* IrNiCu2Al4 (Cmm2, no. 35), neutral Ni monovacancy, 32 atoms per supercell: r2SCAN mean outward shift of the defect site's first shell of neighbours 0.003 Å, largest shift of a host atom 0.099 Å
* In3Ga2As3PSb (Cm): SevenNet-l3i5+D3(BJ) (machine-learned potential) volume 26.8 Å³/atom
* (010) InCdBr3 surface (Pnma, no. 62), 8.1 Å thin film: PBEsol surface energy 0.18 J/m2
* CsHgBiF6 (P312, no. 149), neutral F monovacancy, 27 atoms per supercell: HSE06 theoretical widest gap near the Fermi level 1.779 eV, theoretical gap between filled and empty levels 1.594 eV, net spin moment of the cell 1 μB
* RaCdSbF (P4/nmm, no. 129): DD-RSH-CAM theoretical widest gap near the Fermi level 1.020 eV, theoretical gap between filled and empty levels 1.020 eV
* Sr2Pd4As3 (I-4m2), Au substituting for Pd (3-fold site), 1 in 20: r²SCAN-L density of states within about 0.4 eV of the Fermi level 0.400 states/eV per atom
* mercury selenide (HgSe) (Pmn21, no. 31): LDA (remark: doubtful: it includes the strain energy of another functional's geometry) energy of formation -0.11 eV/atom; vs observed: HgSe (cubic, F-43m): formation enthalpy -59 kJ/mol
* Na3GaI4 (I4/mmm), Si substituting for Ga, 1 in 4: HISS theoretical gap between filled and empty levels 0.000 eV